DFT results

CsRbS (space group F-43m) was studied in DFT-PBE, where its density equals 3.20 g/cm3, its energy relative to competing phases equals 10 meV/atom and its cohesion energy equals 2.53 eV per atom. Within DFT-PBE, Cs2PbVCl6 (space group Fm-3m) is found to have a density of 3.92 g/cm3, an energy relative to competing phases of 48 meV/atom and a cohesion energy of 3.39 eV per atom. KAuS (space group Cmcm, No. 63) was studied in DFT-PBE, where its density equals 4.98 g/cm3, its energy relative to competing phases equals 10 meV/atom and its cohesion energy equals 3.11 eV per atom. Rb2CuTaSe4 (space group Fddd) was studied in DFT-PBE, where its density equals 4.64 g/cm3, its energy relative to competing phases equals 8 meV/atom and its cohesion energy equals 3.93 eV per atom. Within r²SCAN+U, Ba6Mn2PdTe3O18 (space group P-3m1) is found to have a density of 6.54 g/cm3 and an energy relative to competing phases of 44 meV/atom. Within DFT (r2SCAN), Co₂MnS₄ (space group Fd3̄m, No. 227) is found to have a density of 4.46 g/cm3, an energy relative to competing phases of 11 meV/atom and a cohesion energy of 4.18 eV per atom. Within DFT (r2SCAN), CsTlBaTe₃ (space group Cmcm, No. 63) is found to have a density of 5.15 g/cm3, an energy relative to competing phases of 35 meV/atom and a cohesion energy of 3.08 eV per atom. BaMnPF (space group P4/nmm) was studied in DFT (r2SCAN), where its density equals 4.87 g/cm3, its energy relative to competing phases equals -18 meV/atom and its cohesion energy equals 4.63 eV per atom. LaGdAu (space group Pnma, No. 62) was studied in DFT (r2SCAN), where its density equals 9.47 g/cm3, its energy relative to competing phases equals 11 meV/atom, its cohesion energy equals 4.40 eV per atom and its N(EF) equals 0.77 per eV per atom. Within r²SCAN+U+rVV10, CsCl-type RbCl is found to have a density of 3.42 g/cm3. When RbCl (NaCl type, Fm-3m) is measured, the density is 2.76 g/cm³. Within r²SCAN+U, CeMgF6 (space group P42/m) is found to have a density of 4.68 g/cm3 and an energy relative to competing phases of 36 meV/atom. Within r²SCAN+U, Be₂Ni₃F₁₃ (space group P1̄, No. 2) is found to have a density of 3.53 g/cm3 and an energy relative to competing phases of 31 meV/atom. Lu2Se3 (space group Pbcn) was studied in r²SCAN+rVV10, where its density equals 7.55 g/cm3, its energy relative to competing phases equals 64 meV/atom and its cohesion energy equals 5.49 eV per atom. Tl₄Ba₃O₅ (space group R3m, No. 160) was studied in r²SCAN+rVV10, where its density equals 8.37 g/cm3 and its cohesion energy equals 4.27 eV per atom. GdMnO₄ (space group I4₁/amd, No. 141) was studied in r²SCAN+U, where its density equals 5.66 g/cm3 and its energy relative to competing phases equals 106 meV/atom. Within DFT (r2SCAN), Ca₂Co₃Fe₂O₁₀ (space group P1, No. 1) is found to have a density of 4.60 g/cm3, an energy relative to competing phases of 39 meV/atom and a cohesion energy of 5.18 eV per atom. Within r²SCAN+rVV10, La₂RhI₂ (space group R3̄m, No. 166) is found to have a density of 6.12 g/cm3, an energy relative to competing phases of 53 meV/atom, a cohesion energy of 4.72 eV per atom and a N(EF) of 0.61 per eV per atom. Within DFT (r2SCAN), Cr₂Ru₂C (space group P6₃/mmc, No. 194) is found to have a density of 9.43 g/cm3, an energy relative to competing phases of 112 meV/atom, a cohesion energy of 5.33 eV per atom and a N(EF) of 0.70 per eV per atom. LuCuGe (space group P6₃mc, No. 186) was studied in DFT (r2SCAN), where its density equals 9.76 g/cm3, its cohesion energy equals 4.74 eV per atom and its N(EF) equals 0.12 per eV per atom. Within DFT-PBE, ScRh₃B₂ (space group P6/mmm, No. 191) is found to have a density of 8.15 g/cm3, an energy relative to competing phases of 27 meV/atom, a cohesion energy of 6.29 eV per atom and a N(EF) of 0.45 per eV per atom. Tl₄Pb₃Se₃S₂ (space group R3̄m, No. 166) was studied in r²SCAN+rVV10, where its density equals 8.11 g/cm3, its energy relative to competing phases equals 14 meV/atom and its cohesion energy equals 3.28 eV per atom. LiAl(SO₄)₂ (space group C2, No. 5) was studied in DFT (r2SCAN), where its density equals 2.16 g/cm3, its energy relative to competing phases equals 58 meV/atom and its cohesion energy equals 4.78 eV per atom. Within DFT (r2SCAN), Li₂Sr₂MnN₄ (space group C2/c, No. 15) is found to have a density of 4.26 g/cm3, an energy relative to competing phases of 32 meV/atom, a cohesion energy of 4.01 eV per atom and a N(EF) of 0.22 per eV per atom. β-NaAlO₂ was studied in DFT-PBE, where its density equals 2.67 g/cm3, its energy relative to competing phases equals -111 meV/atom and its cohesion energy equals 5.25 eV per atom. Experimentally, it has a density of 2.754 g/cm³ (orthorhombic).